Simulation summary

[RPBE] CGeSi2 [P3m1, trigonal] (remark: doubtful): D(E) averaged from about 0.4 eV below to about 0.4 eV above E_F = 0.152 states/eV per atom
[r²SCAN] hexagonal nickel(II) telluride(11-20), 7.9 Å film: D(E) averaged from about 0.4 eV below to about 0.4 eV above E_F = 0.658 states/eV per atom
[r²SCAN] Si3Ti3V2 [P63/mcm, hexagonal], neutral titanium-on-vanadium antisite defect (Ti(V)), 32-atom cell: D(E) averaged from about 0.4 eV below to about 0.4 eV above E_F = 0.610 states/eV per atom
[PBEsol] NbSSe [R3m, rhombohedral] (remark: doubtful): D(E) averaged from about 0.4 eV below to about 0.4 eV above E_F = 0.697 states/eV per atom
[LDA] Nb3Sb [P42/mmc, tetragonal], lead-on-antimony substitution (Pb(Sb)), under -2.4% of biaxial strain in the (001) plane, 12.5% Pb (remark: doubtful): D(E) averaged from about 0.4 eV below to about 0.4 eV above E_F = 0.602 states/eV per atom
[PBEsol] Ag3Sb [Pmmn], Si substituting for Sb, under +1% of biaxial strain in the (010) plane, 25% Si: D(E) averaged from about 0.4 eV below to about 0.4 eV above E_F = 0.280 states/eV per atom
[PBE+D3(BJ)] K4P2Sb [Cmcm, orthorhombic]: D(E) averaged from about 0.4 eV below to about 0.4 eV above E_F = 0.247 states/eV per atom, ΔH_mix relative to K4Sb3 (Cmcm) and K4P3 (Cmcm) = 53.52 meV atom⁻¹
[SCAN] Co3NiSi4 [R3, rhombohedral], aluminum-on-silicon substitution (Al(Si)) (next to 6 Co, 1 Ni and 6 Si), 25% Al (remark: doubtful: the average over energy may be far from the value at the Fermi level itself, and can even change the other way): D(E) averaged from about 0.4 eV below to about 0.4 eV above E_F = 0.400 states/eV per atom
[PBEsol] Hf3Si8TaTi4 [Pm, monoclinic], neutral titanium-site vacancy (V(Ti)) (site 3 of 4), 32-atom cell: D(E) averaged from about 0.4 eV below to about 0.4 eV above E_F = 0.407 states/eV per atom
[PBEsol] Cu2LaSb4Y [P4mm, tetragonal], neutral lanthanum-site vacancy (V(La)), 32-atom cell: D(E) averaged from about 0.4 eV below to about 0.4 eV above E_F = 0.359 states/eV per atom
[LDA] In2PSb [R3m]: D(E) averaged from about 0.4 eV below to about 0.4 eV above E_F = 0.077 states/eV per atom
[PBE] Co2NiSi6 [P-3m1, trigonal], neutral silicon-on-cobalt antisite defect (Si(Co)), 36-atom cell: D(E) averaged from about 0.4 eV below to about 0.4 eV above E_F = 0.222 states/eV per atom
[r²SCAN] ordered AgTiSi0.5Ge0.5 [Pmn21, orthorhombic], neutral silicon-on-silver antisite defect (Si(Ag)) (next to 2 Ag, 3 Ge, 1 Si and 6 Ti), 24-atom cell: D(E) averaged from about 0.4 eV below to about 0.4 eV above E_F = 0.592 states/eV per atom
[PBE] Ta3Mn3Sb2 [Pmm2], neutral Mn-on-Sb antisite (site 1 of 2), 32-atom cell: D(E) averaged from about 0.4 eV below to about 0.4 eV above E_F = 0.831 states/eV per atom, spin polarization ratio near the Fermi energy = 3.84 %, total spin magnetic moment of the cell = 24.51 μ_B, largest local magnetic moment (spin contribution) = 2.579 μ_B
[LDA] SnSi3Ge4 [R3m]: D(E) averaged from about 0.4 eV below to about 0.4 eV above E_F = 0.084 states/eV per atom
[PBE] CuLaOSb [P4/nmm, tetragonal], germanium-on-antimony substitution (Ge(Sb)), 25% Ge (remark: doubtful: the average over energy may be far from the value at the Fermi level itself, and can even change the other way): D(E) averaged from about 0.4 eV below to about 0.4 eV above E_F = 0.355 states/eV per atom
[PBE] PbSe2Ta [P-6m2, hexagonal] (remark: doubtful): D(E) averaged from about 0.4 eV below to about 0.4 eV above E_F = 0.379 states/eV per atom
[SCAN] fcc iron [Fm-3m, cubic]: D(E) averaged from about 0.4 eV below to about 0.4 eV above E_F = 0.860 states/eV per atom, spin polarization ratio near the Fermi energy = -68.54 %, largest local magnetic moment (spin contribution) = 2.628 μ_B [measured: ordered moment = 0.7 μB (fcc, for Fe, metastable fcc phase)]
[PBE] delta-niobium dihydride, neutral hydrogen-site vacancy (V(H)), 48-atom cell: D(E) averaged from about 0.4 eV below to about 0.4 eV above E_F = 0.355 states/eV per atom
[LDA] ordered Ta0.6Nb0.4C [C2/m, monoclinic]: D(E) averaged from about 0.4 eV below to about 0.4 eV above E_F = 0.329 states/eV per atom
[PBE] ordered Hf0.5Zr0.5As [P-6m2, hexagonal], phosphorus-on-arsenic substitution (P(As)) (next to 6 Zr), 1 in 16: D(E) averaged from about 0.4 eV below to about 0.4 eV above E_F = 0.345 states/eV per atom
[vdW-DF-C09] Zr3Ru3V2Si [P-6]: D(E) averaged from about 0.4 eV below to about 0.4 eV above E_F = 0.940 states/eV per atom
[PBE] InAlAsSb [R3m], Se substituting for As, 1 in 7 (remark: doubtful): D(E) averaged from about 0.4 eV below to about 0.4 eV above E_F = 0.135 states/eV per atom
[r²SCAN] VZn3 [Pm-3m, cubic], aluminum-on-zinc substitution (Al(Zn)), 1 in 24: D(E) averaged from about 0.4 eV below to about 0.4 eV above E_F = 0.459 states/eV per atom
[PBEsol] AuLa2Pt3Si4 [C2, monoclinic]: D(E) averaged from about 0.4 eV below to about 0.4 eV above E_F = 0.406 states/eV per atom
[rev-vdW-DF2] Al10MoNb [R-3, rhombohedral]: D(E) averaged from about 0.4 eV below to about 0.4 eV above E_F = 0.224 states/eV per atom
[PBEsol] NiAs-type nickel bismuthide: D(E) averaged from about 0.4 eV below to about 0.4 eV above E_F = 0.635 states/eV per atom
[r²SCAN] Hg3Li [P63/mmc, hexagonal], magnesium-on-lithium substitution (Mg(Li)), under +1.2% of biaxial strain in the (0001) plane, 25% Mg (remark: doubtful): D(E) averaged from about 0.4 eV below to about 0.4 eV above E_F = 0.259 states/eV per atom
[r²SCAN] AlAu2Mg [P63/mmc, hexagonal]: D(E) averaged from about 0.4 eV below to about 0.4 eV above E_F = 0.206 states/eV per atom
[WC] fcc platinum, neutral hydrogen in an interstitial position (H(i)), 27-atom cell: D(E) averaged from about 0.4 eV below to about 0.4 eV above E_F = 1.471 states/eV per atom
[PBEsol] Mn2Ni3Pt3 [P4mm, tetragonal], neutral nickel-on-manganese antisite defect (Ni(Mn)) (next to 8 Ni and 4 Pt), 32-atom cell: D(E) averaged from about 0.4 eV below to about 0.4 eV above E_F = 1.032 states/eV per atom, spin polarization ratio near the Fermi energy = -3.54 %, total spin magnetic moment of the cell = 34.8 μ_B, largest local magnetic moment (spin contribution) = 3.435 μ_B
[PBEsol] Ni3Si8Ti5 [Pm, monoclinic]: D(E) averaged from about 0.4 eV below to about 0.4 eV above E_F = 0.496 states/eV per atom